Calculated properties

aluminum chloride (AlCl3) (space group R-3), V_Cl (q = 0), Al-rich case, periodic cell with 32 atoms; r2SCAN+rVV10; ΔEf 1.9 eV
Cr2Mn, (0001)-oriented film, ~12 Å thick ({111} of the parent cubic lattice); PBEsol; average DOS within approximately ±0.2 eV of the Fermi level 1.330 states/eV per atom